DFT results

| Formula | Space group | Case | Method | Result |
|---|---|---|---|---|
| orthorhombic Ti2N2ClBr | Pmm2 | +1.5% biaxial strain in (001), no Poisson relaxation | PBE+D3(BJ) | nearest-neighbor distance averaged over all atoms 2.183 angstrom; distance from nitrogen to the closest atom in its first coordination shell 2.006 angstrom; longest N–X distance (X = first-shell neighbor) 2.027 angstrom |
| Li2O | Fm-3m | +2% biaxial strain in the (111) plane, other dimensions held | r²SCAN | nearest-neighbor distance averaged over all atoms 1.987 angstrom; distance from oxygen to the closest atom in its first coordination shell 1.987 angstrom; longest O–X distance (X = first-shell neighbor) 2.008 angstrom |
| TiZrHf2N4Br4 | - | two-dimensional crystal, biaxially strained in plane by +2.25% | r²SCAN | nearest-neighbor distance averaged over all atoms 2.296 angstrom; height difference Δz between the highest and lowest atoms 5.702 angstrom; distance from nitrogen to the closest atom in its first coordination shell 2.015 angstrom; longest N–X distance (X = first-shell neighbor) 2.202 angstrom |
| YCrO3 | Pm-3m | on the lattice of YTiO3 | GGA-PBEsol | nearest-neighbor distance averaged over all atoms 2.080 angstrom; avg. NN distance at the Cr site (6 neighbors) 1.921 angstrom |
| tetragonal NbTiBa2O6 | P4/mmm | in the Sr2TiNbO6 lattice | GGA-PBEsol | nearest-neighbor distance averaged over all atoms 2.127 angstrom; avg. NN distance at the Ba site (12 neighbors) 2.798 angstrom |
| monoclinic Sn2Cu3Ag2Pd | Pm | under +3% shear between [010] and [001] | GGA-PBE | nearest-neighbor distance averaged over all atoms 2.751 angstrom; distance from palladium to the closest atom in its first coordination shell 2.766 angstrom; longest Pd–X distance (X = first-shell neighbor) 3.039 angstrom |
| orthorhombic Ni2Hf3Si3 | Cmcm | +3.6% biaxial strain in (100), no Poisson relaxation | GGA-PBEsol | nearest-neighbor distance averaged over all atoms 2.485 angstrom; distance from hafnium to the closest atom in its first coordination shell 2.742 angstrom; longest Hf–X distance (X = first-shell neighbor) 3.507 angstrom |
| orthorhombic VZrH3 | Cmcm | in the ZrCoH3 lattice | GGA-PBEsol | nearest-neighbor distance averaged over all atoms 1.791 angstrom; avg. NN distance at the V site (4 neighbors) 1.746 angstrom |
| monoclinic Zn2MgO3 | Cm | +2% biaxial strain in (001), no Poisson relaxation | GGA-PBE | nearest-neighbor distance averaged over all atoms 2.023 angstrom; distance from magnesium to the closest atom in its first coordination shell 2.010 angstrom; longest Mg–X distance (X = first-shell neighbor) 2.026 angstrom |
| rhombohedral KNaNb2O6 (NKN) | R3m | under +2.4% shear between [0001] and [1-100] | GGA-PBE | nearest-neighbor distance averaged over all atoms 2.028 angstrom; distance from sodium to the closest atom in its first coordination shell 2.537 angstrom; longest Na–X distance (X = first-shell neighbor) 2.581 angstrom |
| monoclinic Sn3GeSi2N8 | Pm | +3% biaxial strain in (001), no Poisson relaxation | GGA-PBEsol | nearest-neighbor distance averaged over all atoms 1.864 angstrom; distance from tin to the closest atom in its first coordination shell 1.994 angstrom; longest Sn–X distance (X = first-shell neighbor) 2.124 angstrom |
| tetragonal Zr2SrPbO6 | P4/mmm | in the CaSrZr2O6 lattice | GGA-PBEsol | nearest-neighbor distance averaged over all atoms 2.224 angstrom; avg. NN distance at the Pb site (12 neighbors) 2.936 angstrom |